Calculated properties

compound; symmetry; case; theory; remark; result; expt.
Hg₄ZnS₂Te₃; R3m; -; r²SCAN; -; formation energy -0.3 eV/atom; -
ZrVAl2; P4/mmm; on the lattice of TiVAl2; r²SCAN+SOC; -; theoretical band gap 0.0 eV; -
zinc cyanamide; I4̄2d; -; GGA-PBEsol; -; "lowest optical phonon at the zone centre (negative if imaginary) 56.09 cm⁻¹; mean electronic relative permittivity 3.704; long-wavelength refractive index (mean over directions) 1.925; birefringence (extraordinary less ordinary index) 0.482"; -
PtSn₃O₈; Immm; -; GGA-PBEsol; -; "hole mass (harmonic mean over directions) 1.992 m_e; shear modulus (Hill average) 84.18 GPa; Young's modulus (Hill average) 222.3 GPa; highest zone-centre vibration of the computed cell 752.6 cm⁻¹; energy of mixing from PtO2 and SnO2 in the Pnnm structure 19.61 meV/atom; Poisson's ratio (Hill average) 0.321"; -
rock-salt CdS; Fm-3m; +3% biaxial strain in the (111) plane; r²SCAN; -; theoretical smallest direct gap 1.780 eV; unstrained CdS (P63mc): band gap 2.4 eV (295 K)
Cs₃H₂F; Immm; -0.75% isotropic strain within the (001) plane; GGA-PBEsol; without LO-TO splitting; highest zone-center phonon frequency 616 cm-1; -
Cd₅S₃Se₂; I4̄m2; +1% [001] uniaxial strain; r²SCAN; -; volume 27 Å³/atom; -
NbTaC; Fmmm; -; MS1; -; theoretical band gap 0.0 eV; -
ZnCd₂Mg₂Te₅; R3m; -; HISS+SOC; -; theoretical band gap 2.0 eV; -
GeSnS3Te; P3m1; -1.5% biaxial strain in the (0001) plane; r²SCAN+D3(BJ); -; "lattice constant a 3.564 Å; lattice constant c 12.34 Å; density 5.077 g/cm³; mean distance to the nearest neighbour 2.560 Å; shortest distance from Sn to its first shell of neighbours 2.540 Å; longest distance from Sn to its first shell of neighbours 2.540 Å"; -
Bi₂CeCu₃; P3̄m1; -; PBEsol+SOC; -; net magnetic moment 0.2 μB/atom; -
CuSc₃O₆; P1̄; -1.5% isotropic strain within the (010) plane; DD-r²SCANH; -; theoretical smallest direct gap 2.520 eV; -
TlCs₃F₄; R3m; +2% isotropic strain within the (0001) plane; PET-MAD-S 1.6 (machine-learned potential); without LO-TO splitting; highest zone-center phonon frequency 221 cm-1; -
Zr₃HfGe₂N₂; P3m1; -; GGA-PBEsol; -; "lowest optical phonon at the zone centre (negative if imaginary) 74.97 cm⁻¹; resistivity from phonons at 300 K (in the basal plane) 15.11 μΩ cm; resistivity from phonons at 300 K (along c) 36.73 μΩ cm; electron-phonon coupling constant λ 0.513; electrons' mean free path at 300 K 6.162 nm"; -
Mo₄CaBaO₈; Amm2; +3.6% [001] uniaxial strain; r²SCAN; -; volume 12 Å³/atom; -
HgBaSe₂; Amm2; under uniaxial strain of +2% in the [100] direction, other dimensions fixed; r²SCAN; -; "energy relative to the unstrained cell 2.440 meV/atom; uniaxial stress, positive in tension 1.213 GPa"; -
SnSH₂; Cm; -; DFT-LDA; -; theoretical band gap 1.6 eV; -
SnSe; I4/mmm; at 2 GPa; r²SCAN+rVV10; -; lowest optical phonon at the zone centre (negative if imaginary) 35.79 cm⁻¹; -
Ga3Al2N5; I-4m2; -; AM05; doubtful: it includes the strain energy of another functional's geometry; formation energy -0.8 eV/atom; -
CdPt₃O₆; Cmmm; -; r²SCAN; without LO-TO splitting; highest zone-center phonon frequency 690 cm-1; -
RbLi2InBr6; R-3; -; r²SCAN+D3(BJ)-ATM; -; mean electron effective mass 0.75 m_e; -
LiCa₂SrBa; P4/mmm; using the BaSrCa₂Cu cell parameters; r²SCAN+SOC; -; density of states within about 0.2 eV of the Fermi level 1.238 states/eV per atom; -
Ta₆CN₂; P312; -; r²SCAN; -; "resistivity from phonons at 300 K (in the basal plane) 30.50 μΩ cm; resistivity from phonons at 300 K (along c) 16.68 μΩ cm; electron-phonon coupling constant λ 0.338; electrons' mean free path at 300 K 7.513 nm"; -
Sr₅Se₂S₂Te; Cm; -; r²SCAN; -; static dielectric constant 12; -